DFT results

| compound | symmetry | system | method | remark | result |
|---|---|---|---|---|---|
| WCo2Pt | Cmcm, no. 63 | - | LAK | doubtful: it includes the strain energy of another functional's geometry | enthalpy of formation 0.2 eV/atom |
| Pd6ZnBi | P4/mmm, no. 123 | neutral missing Bi atom, 32-atom host supercell | vdW-DF3-opt2 | - | near-Fermi-level density of states (DOS, window half-width ≈ 0.4 eV) 0.827 states/eV per atom |
| Ba2Cu6P3 | P-62m, no. 189 | Ca-for-Ba substitution, 1 out of 6 | r²SCAN+SOC | - | substitution energy 0.6 eV |
| Ti2PSe2 | R-3m, no. 166 | - | r²SCAN+rVV10 | doubtful: it includes the strain energy of another functional's geometry | enthalpy of formation -1.3 eV/atom |
| InAu2Sb | R-3m, no. 166 | (11-20) slab, 6.3 Å slab | HSE06 | doubtful: the cell's symmetry or starting geometry may have kept it from a lower structure | near-Fermi-level density of states (DOS, window half-width ≈ 0.2 eV) 0.515 states/eV per atom |
| Hf6ZrCN6 | R3m, no. 160 | neutral missing N atom (site 6 of 6), supercell size: 42 atoms, reference: pure elements | rev-vdW-DF2 | doubtful: it includes the strain energy of another functional's geometry | ΔE_f 3.9 eV |
| Cd3Ga2GeO8 | Cm, no. 8 | neutral missing Cd atom (site 3 of 3), supercell size: 28 atoms, reference: pure elements | HSE06 | doubtful: it includes the strain energy of another functional's geometry | ΔE_f 5.7 eV |
| RuCo2Al3 | P4/mmm | - | PBEsol | - | near-Fermi-level density of states (DOS, window half-width ≈ 0.4 eV) 0.519 states/eV per atom |